Computed values

HSEsol predicts that orthorhombic Cs$_{2}$Pd$_{2}$Se$_{5}$ in Fmmm has a calculated direct band gap of 1.10 eV and a ρ of 5.62 g/cm3. HSEsol predicts that tetragonal LiCd$_{2}$AlS$_{4}$ in I-4 has a calculated direct band gap of 3.40 eV and a ρ of 3.70 g/cm3.